First-principles data

* inward diffusion of N at the Rh(111) surface, the most weakly bound atom of an adsorbed layer of 10.6 N atoms/nm² (6 per cell), with the others left on the surface, from its most stable site on the surface to that up to 2.15 Å deep: BEEF-vdW + harmonic transition-state theory on rescaled rev-vdW-DF2 geometries and vibrations (remark: not checked against measurements; metastable, as a structure with two adatoms bonded lies lower; the saddle leads to a state with a displaced host atom) log10 of the rate constant in s⁻¹ (200 °C) 2.6, log10 of the rate constant in s⁻¹ (300 °C) 4.4, log10 of the rate constant in s⁻¹ (400 °C) 5.7
* p-OSG (SiCOH) with 2 CH3 per 3 Si (cell composition Si₂₇C₁₈O₄₅H₅₄), reaction Si-CH3 + H2 → Si-H + CH4 of one molecule with one Si-CH3 bond, at one 1.84 Å bond picked as typical, with the attacked Si bonded to 3 O and 1 C, and the leaving C to 3 H and 1 Si at angles of 111°, 111° and 112° to the bond: transition-state theory on r²SCAN+rVV10 (remark: not checked against measurements; the glass is a bond-switching model; other bonds change too; may be several orders of magnitude too high; no tunnelling or back reaction) log10 of the rate constant in s⁻¹ (once the molecule is beside the bond, 25 °C) -41.8, log10 of the rate per bond in s⁻¹ (in equilibrium with the gas at 1 bar, 25 °C) -44.0